First-principles data

r2SCANh predicts that Bi3InNb12O36 [Cm] has a calculated electronic band gap of 3.47 eV.
DFT-HSE06 predicts that Nd2ZnPtO6 [P21/c] (remark: 4f levels left out) has a calculated electronic band gap of 3.45 eV.